Computed values

Gd2USe5 (space group Pnma) by DFT (r2SCAN) -> V/N 25.1 Å³ per atom
Bi2GeS4 (space group R-3m) by vdW-DF3-opt2 -> V/N 24.2 Å³ per atom
In3VO7 (space group P21/c) by r²SCAN+U -> V/N 12.7 Å³ per atom
Nb8Mo7SbO32 (space group Fmm2) by hybrid DFT (HSE06) -> V/N 12.0 Å³ per atom
tetragonal Mn3Ge (space group I4/mmm) by DFT (r2SCAN) -> V/N 12.8 Å³ per atom
perovskite LuGaO3 (space group Pnma) by DFT (r2SCAN) -> V/N 10.7 Å³ per atom
SrNi3B (space group Imma) by DFT (r2SCAN) -> V/N 14.7 Å³ per atom
Ba4LaO4N (space group I4) by DFT (r2SCAN) -> V/N 20.9 Å³ per atom
Rb2Bi3 (space group Immm) by DFT (r2SCAN) -> V/N 42.2 Å³ per atom
Ba2NCl (space group R-3m) by r²SCAN+rVV10 -> V/N 27.3 Å³ per atom
Ca2Zn3Ga5 (space group P-4m2) by r²SCAN+rVV10 -> V/N 18.6 Å³ per atom
SrLa4Sn15 (space group P4/mmm), no spin by DFT (r2SCAN) -> V/N 27.8 Å³ per atom